Simulation summary

r2SCAN+rVV10 run on MgSc2WTe6 (P-1) finished: magnetic moment per atom = 0.0 Bohr magnetons per atom
r2SCAN+rVV10 run on Ho2CrO2S4 (P-3m1, trigonal) (remark: 4f moments left out; the magnetic order is undecided) finished: magnetic moment per atom = 0.3 Bohr magnetons per atom
r2SCAN run on LiPd4Be3 (Im-3m, cubic) finished: magnetic moment per atom = 0.0 Bohr magnetons per atom
r2SCAN run on Ca2RhSi (P2_1/m, monoclinic) finished: magnetic moment per atom = 0.0 Bohr magnetons per atom
r2SCAN run on Pa2GaAs (Cmcm, orthorhombic) (remark: the magnetic order is undecided) finished: magnetic moment per atom = 0.0 Bohr magnetons per atom
r2SCAN run on Fe2Co4AlGe (Amm2, orthorhombic) finished: magnetic moment per atom = 1.4 Bohr magnetons per atom
r2SCAN+rVV10 run on Hf3P4 (P4/nmm, tetragonal) finished: magnetic moment per atom = 0.0 Bohr magnetons per atom
r2SCAN run on BaCuGaP2 (I-4m2) finished: magnetic moment per atom = 0.0 Bohr magnetons per atom
HSE06 run on MgZnTe2 (Pna2_1, orthorhombic) finished: magnetic moment per atom = 0.0 Bohr magnetons per atom
r2SCAN+rVV10 run on Y2Zn2Se5 (Pmn2_1, orthorhombic) finished: magnetic moment per atom = 0.0 Bohr magnetons per atom
r2SCAN run on TiC10 (Cmmm, orthorhombic) finished: magnetic moment per atom = 0.0 Bohr magnetons per atom
r2SCAN+U run on CrTiF8 (P-1, triclinic) (remark: the magnetic order is undecided) finished: magnetic moment per atom = 0.1 Bohr magnetons per atom
r2SCAN run on Pt3Si (Cmcm) finished: magnetic moment per atom = 0.0 Bohr magnetons per atom
r2SCAN run on MnRu4AlB2 (R-3m, rhombohedral) finished: magnetic moment per atom = 0.0 Bohr magnetons per atom
r2SCAN run on Nb3Ge5 (Immm) finished: magnetic moment per atom = 0.0 Bohr magnetons per atom
r2SCAN run on LiNbCo2B8 (Amm2, orthorhombic) finished: magnetic moment per atom = 0.0 Bohr magnetons per atom
r2SCAN+U run on CaMgFe2O5 (Cmcm, orthorhombic) finished: magnetic moment per atom = 0.0 Bohr magnetons per atom
r2SCAN run on SrAgNbO4 (C2/c, monoclinic) finished: magnetic moment per atom = 0.0 Bohr magnetons per atom
PBEsol run on MoMnC (P2_1/c, monoclinic) finished: magnetic moment per atom = 0.0 Bohr magnetons per atom
r2SCAN run on Ca6ZrSi4 (P-43m) finished: magnetic moment per atom = 0.0 Bohr magnetons per atom
r2SCAN run on Sr2TaP2 (P-42_1m, tetragonal) (remark: the magnetic order is undecided) finished: magnetic moment per atom = 0.0 Bohr magnetons per atom
r2SCAN run on PaSc2C2 (P-3m1, trigonal) finished: magnetic moment per atom = 0.1 Bohr magnetons per atom
r2SCAN run on Cu4TaO4 (R-3m, rhombohedral) finished: magnetic moment per atom = 0.0 Bohr magnetons per atom
r2SCAN+rVV10 run on CuSc2TeO6 (Pnma, orthorhombic) finished: magnetic moment per atom = 0.0 Bohr magnetons per atom
r2SCAN+rVV10 run on Sn3O5 (Immm, orthorhombic) finished: magnetic moment per atom = 0.0 Bohr magnetons per atom
r2SCAN run on V2Ni (P4/nmm, tetragonal) finished: magnetic moment per atom = 0.0 Bohr magnetons per atom
r2SCAN run on Cu4MgSc4Ti2S12 (R-3m) (remark: the magnetic order is undecided) finished: magnetic moment per atom = 0.1 Bohr magnetons per atom
r2SCAN run on BaGa3SbO5 (P1, triclinic) finished: magnetic moment per atom = 0.0 Bohr magnetons per atom
r2SCAN+U run on Fe3InGaO6 (P1, triclinic) finished: magnetic moment per atom = 0.0 Bohr magnetons per atom
r2SCAN+rVV10 run on Ag2ScSbO5 (C2/c, monoclinic) finished: magnetic moment per atom = 0.0 Bohr magnetons per atom
r2SCAN run on V4MnNiIrSn (P1, triclinic) finished: magnetic moment per atom = 0.1 Bohr magnetons per atom
r2SCAN+rVV10 run on TaFe2As3 (Pmn2_1, orthorhombic) finished: magnetic moment per atom = 0.1 Bohr magnetons per atom